monoclinic zirconium dioxide, (O_i + O_i) complex, charge +1, spin 1/2, about C1 symmetry, nucleus: Zr with 8 O at 2.10 to 2.28 Å, 2.22 Å from the atom with the most spin; PBEsol on HSE06 geometries (remark: the isotropic part lacks core polarization); Zr-91 spin-dipolar hyperfine constant A_dip (A∥ = A_iso + 2A_dip) -0.24 MHz
ordered Hf0.5Zr0.5O2 in Pc, No. 7, (Va_O + F_O) complex, polar orthorhombic phase, Hf and Zr in alternate (001) planes, charge 0, spin 1/2, on the O site with 2 Hf and 1 Zr at a mean 2.11 Å and the O site with 2 Hf and 2 Zr at a mean 2.19 Å, about C1 symmetry, nucleus: Zr with 6 O at 2.07 to 2.25 Å, with the most spin; PBEsol on HSE06 geometries (remark: hardly checked against measurements for such a metal; the orbital term is left out, and may be large; the isotropic part lacks core polarization); Zr-91 spin-dipolar hyperfine constant A_dip (A∥ = A_iso + 2A_dip) -8.99 MHz